Calculated properties

r2SCAN meta-GGA run on tetragonal Co5WTi4 (#123) finished: ε2^inter(3 eV) = 28, ε2^inter(5 eV) = 10